DFT results

MgSiPAs (I2_12_12_1, #24) by DFT-LDA -> formation energy -0.34 eV per atom
Al2InP2Sb (P3m1, #156) by HSE (remark: doubtful: it includes the strain energy of another functional's geometry) -> formation energy -0.37 eV per atom
Ba2CN2O (R-3m, #166) by r2SCAN50 -> theoretical smallest direct gap 6.956 eV
SrLi4N2 (I4_1/amd, #141) by GGA-PBEsol -> hole mass (harmonic mean over directions) 4.303 m_e, shear modulus (Hill average) 30.12 GPa, Young's modulus (Hill average) 76.76 GPa, elastic constant C11 131.9 GPa, elastic constant C12 10.59 GPa
Ga3In2PAs4 (R3m, #160) by PET-MAD-S 1.6 (machine-learned potential) -> elastic constant C44 30.68 GPa, Poisson's ratio (Hill average) 0.264, Vickers hardness (empirical estimate) 5.164 GPa, longitudinal speed of sound in a polycrystal 4.522 km/s, transverse speed of sound in a polycrystal 2.562 km/s, elastic Debye temperature 291.9 K
L12 Al3Y by GGA-PBEsol (remark: without LO-TO splitting) -> highest zone-center phonon frequency 299 cm⁻¹
Hf2AuC (R3m), on the lattice of Nb2AuC by HSE -> theoretical band gap 0.00 eV
Li2GeF6 (P-31m, #162) by GGA-PBEsol (remark: without LO-TO splitting) -> highest zone-center phonon frequency 590 cm⁻¹